* Mg$_4$TeSe$_3$ [R3m, no. 160], p-type conduction: r2SCAN+SOC Seebeck coefficient at 600 K (doping 1e+18 per cm³) 514 μV/K, Seebeck coefficient at 600 K (doping 1e+19 per cm³) 316 μV/K, Seebeck coefficient at 600 K (doping 1e+20 per cm³) 124 μV/K, Seebeck coefficient at 600 K (doping 1e+21 per cm³) 47 μV/K
* HfOS [P2$_1$3, no. 198], p-type conduction: HSE06+SOC Seebeck coefficient at 600 K (doping 1e+18 per cm³) 639 μV/K, Seebeck coefficient at 600 K (doping 1e+19 per cm³) 442 μV/K, Seebeck coefficient at 600 K (doping 1e+20 per cm³) 250 μV/K, Seebeck coefficient at 600 K (doping 1e+21 per cm³) 104 μV/K
* Ag$_2$Ga$_2$TeSe$_3$ [C2, no. 5], p-type conduction: r2SCAN+SOC (remark: The undoped crystal's own electrons and holes change the coefficient by 10 μV/K or more up to 10¹⁸ per cm³ at 900 K, and the second set's often at heavier doping and lower temperature too. Those values hang on the gap, and on giving electrons and holes the same relaxation time. r2SCAN usually makes a gap too narrow. HSE06 gives these bands a gap of 1.29 eV) Seebeck coefficient at 600 K (doping 1e+18 per cm³) 572 μV/K, Seebeck coefficient at 600 K (doping 1e+19 per cm³) 379 μV/K, Seebeck coefficient at 600 K (doping 1e+20 per cm³) 213 μV/K, Seebeck coefficient at 600 K (doping 1e+21 per cm³) 98 μV/K
* KCa4(BO3)3 [Ama2], electrons: HSE06+SOC Seebeck coefficient at 600 K (doping 1e+18 per cm³) -502 μV/K, Seebeck coefficient at 600 K (doping 1e+19 per cm³) -306 μV/K, Seebeck coefficient at 600 K (doping 1e+20 per cm³) -132 μV/K
* köttigite (Zn$_3$(AsO$_4$)$_2$·8H$_2$O), conduction-band electrons: r2SCAN+SOC Seebeck coefficient at 600 K (doping 1e+18 per cm³) -478 μV/K, Seebeck coefficient at 600 K (doping 1e+19 per cm³) -283 μV/K, Seebeck coefficient at 600 K (doping 1e+20 per cm³) -113 μV/K
* BaCa6V4O17 [R-3m], holes: HSE06+SOC (remark: The holes are so heavy that they may hop rather than move in bands, which the calculation assumes) Seebeck coefficient at 600 K (doping 1e+18 per cm³) 784 μV/K, Seebeck coefficient at 600 K (doping 1e+19 per cm³) 586 μV/K, Seebeck coefficient at 600 K (doping 1e+20 per cm³) 387 μV/K, Seebeck coefficient at 600 K (doping 1e+21 per cm³) 181 μV/K
* Sc2(CN2)3 [R-3c], holes: HSE06+SOC Seebeck coefficient at 600 K (doping 1e+18 per cm³) 831 μV/K, Seebeck coefficient at 600 K (doping 1e+19 per cm³) 633 μV/K, Seebeck coefficient at 600 K (doping 1e+20 per cm³) 434 μV/K, Seebeck coefficient at 600 K (doping 1e+21 per cm³) 235 μV/K
* SiAs$_4$Se$_8$ [F$\bar{4}$3m, no. 216], p-type conduction: HSE06+SOC Seebeck coefficient at 600 K (doping 1e+18 per cm³) 666 μV/K, Seebeck coefficient at 600 K (doping 1e+19 per cm³) 468 μV/K, Seebeck coefficient at 600 K (doping 1e+20 per cm³) 275 μV/K, Seebeck coefficient at 600 K (doping 1e+21 per cm³) 100 μV/K
* SrCuSF [P4/nmm, no. 129], conduction-band electrons: HSE06+SOC Seebeck coefficient at 600 K (doping 1e+18 per cm³) -450 μV/K, Seebeck coefficient at 600 K (doping 1e+19 per cm³) -256 μV/K, Seebeck coefficient at 600 K (doping 1e+20 per cm³) -96 μV/K
* Ba$_3$AsN [P6$_3$/mmc, no. 194], p-type conduction: HSE06+SOC Seebeck coefficient at 600 K (doping 1e+18 per cm³) 473 μV/K, Seebeck coefficient at 600 K (doping 1e+19 per cm³) 283 μV/K, Seebeck coefficient at 600 K (doping 1e+20 per cm³) 138 μV/K, Seebeck coefficient at 600 K (doping 1e+21 per cm³) 90 μV/K
* SrPo [Fm-3m], electrons: r2SCAN+SOC Seebeck coefficient at 600 K (doping 1e+18 per cm³) -569 μV/K, Seebeck coefficient at 600 K (doping 1e+19 per cm³) -371 μV/K, Seebeck coefficient at 600 K (doping 1e+20 per cm³) -184 μV/K, Seebeck coefficient at 600 K (doping 1e+21 per cm³) -56 μV/K
* CuAsS$_2$ [Pnma, no. 62], p-type conduction: r2SCAN+SOC (remark: The undoped crystal's own electrons and holes change the coefficient by 10 μV/K or more up to 10¹⁹ per cm³ at 600 K and up to 10²⁰ at 900 K, and the second set's often at heavier doping and lower temperature too. Those values, of which some even have their sign reversed, hang on the gap, and on giving electrons and holes the same relaxation time. r2SCAN usually makes a gap too narrow. HSE06 gives these bands a gap of 1.15 eV) Seebeck coefficient at 600 K (doping 1e+18 per cm³) -157 μV/K, Seebeck coefficient at 600 K (doping 1e+19 per cm³) 340 μV/K, Seebeck coefficient at 600 K (doping 1e+20 per cm³) 255 μV/K, Seebeck coefficient at 600 K (doping 1e+21 per cm³) 131 μV/K